DFT results

[r²SCAN] Nb4W3 (space group R-3m): 11 component of the elastic stiffness tensor in Voigt notation = 300 GPa, 12 component of the elastic stiffness tensor in Voigt notation = 190 GPa, 13 component of the elastic stiffness tensor in Voigt notation = 204 GPa, 33 component of the elastic stiffness tensor in Voigt notation = 306 GPa, 44 component of the elastic stiffness tensor in Voigt notation = 77.7 GPa, 14 component of the elastic stiffness tensor in Voigt notation = -25.6 GPa